At the r2SCAN with HSE06 band edges level, the PdZn/amorphous SiO$_{2}$ interface (remark: a learned potential made the glass; doubtful) shows a Schottky barrier height for holes of 5.279 eV.
According to r2SCAN with HSE06 band edges, the NiSc/amorphous SiO$_{2}$ interface (remark: a learned potential made the glass; doubtful) has a Schottky barrier height for holes of 5.882 eV.
According to r2SCAN with HSE06 band edges, the crystalline IrNi/amorphous Al$_{2}$O$_{3}$ interface, interfacial oxygen 7 nm⁻² (remark: a learned potential made the glass; doubtful) has a Schottky barrier height for holes of 2.151 eV.
According to r2SCAN with HSE06 band edges, the largely disordered AuBa/amorphous HfO$_{2}$ interface (remark: a learned potential made the glass; doubtful) has a Schottky barrier height for holes of 4.608 eV.